Calculated properties

ZrGe2S5Te [Cm] by vdW-DF3-opt1 -> formation energy -0.63 eV/atom
MgGeBi2 [I-42d] by r2SCAN meta-GGA -> formation energy 0.04 eV/atom
Ba2Cu3AgO4 [C2/m] by HSE06 hybrid DFT -> formation energy -1.35 eV/atom
MoPt3 [P4/mmm] by HSE06 hybrid DFT -> formation energy -0.31 eV/atom
TiTa3Nb2C6 [P3m1] by revTPSS -> formation energy -0.74 eV/atom
MnRu4Ga3 [R-3m] by SCAN+rVV10 (remark: not the ground state; doubtful: it includes the strain energy of another functional's geometry) -> formation energy -0.33 eV/atom
Ti2PdAu [Fm-3m] by rSCAN (remark: doubtful: it includes the strain energy of another functional's geometry) -> formation energy -0.38 eV/atom
LaCuGa [C2/m] by MS0 (remark: doubtful: it includes the strain energy of another functional's geometry) -> formation energy -0.49 eV/atom
Mg2ZnCd3Se3Te3 [Cm] by DFT (PBEsol) -> formation energy -0.64 eV/atom
Pt3Li2 [P-3m1] by DFT (PBEsol) -> formation energy -0.45 eV/atom
aluminum nitride [P4_2/mnm] by vdW-DF3-opt2 -> formation energy -1.55 eV/atom [observed: AlN (P63mc): formation enthalpy -76.47 kcal/mol, or -1.658 eV/atom (single crystal, 298.15 K, direct nitridation calorimetry)]
MgSnO3 [R3c] by DFT-LDA -> formation energy -2.44 eV/atom
Ta3NbV2C6 [P4mm] by DFT (PBEsol) -> formation energy -0.58 eV/atom
ZrNbC [R3m] by DFT-LDA -> formation energy -0.56 eV/atom
SrPtAs [P63/mmc] by r2SCAN meta-GGA -> formation energy -1.16 eV/atom
Cu2ZnICl3 [Cm] by PET-OMat-S+D3(BJ) (machine-learned potential) -> formation energy -0.78 eV/atom
Zr2W2C3 [R-3m] by vdW-DF-cx (remark: doubtful: it includes the strain energy of another functional's geometry) -> formation energy -0.58 eV/atom
KAuO2 [C2/m] by RPA@r2SCAN -> formation energy -0.83 eV/atom
LaAuGe [P-6m2] by HSE06 hybrid DFT -> formation energy -0.93 eV/atom
HfZrZn2Cu2Al2 [P-4m2] by r2SCAN+SOC -> formation energy -0.26 eV/atom
GaAlIn2SbAs3 [Pmm2] by PET-OMAD-S (machine-learned potential) -> formation energy -0.22 eV/atom
HfCo3 [Pm-3m] by DFT (PBEsol) -> formation energy -0.22 eV/atom
LaIrSiN [P4/nmm] by DFT (PBEsol) -> formation energy -1.31 eV/atom
TiIr4Al3 [I4/mmm] by DFT (PBEsol) -> formation energy -0.93 eV/atom
Mg5SSe3Te [R3m] by r2SCAN+rVV10 (remark: doubtful: it includes the strain energy of another functional's geometry) -> formation energy -1.39 eV/atom
CaCd4Se4Te [Cm] by DFT (PBEsol) -> formation energy -0.72 eV/atom
Mg2HgZn3O6 [P3m1] by SevenNet-l3i5 (machine-learned potential) -> formation energy -1.58 eV/atom
Mg2SnPb3As4 [Pm] by AM05 (remark: doubtful: it includes the strain energy of another functional's geometry) -> formation energy -0.18 eV/atom
chromium phosphide [Cmcm] by SevenNet-l3i5 (machine-learned potential) -> formation energy -0.39 eV/atom [observed: CrP (Pnma): formation enthalpy -106.7 kJ/mol (298 K)]
ScCuSe2 [R-3m] by rev-vdW-DF2 -> formation energy -1.03 eV/atom
A15 Nb3Rh by r2SCAN meta-GGA -> formation energy -0.32 eV/atom
TiTaHfRu3 [P3m1] by PET-MAD-S 1.6 (machine-learned potential) -> formation energy -0.70 eV/atom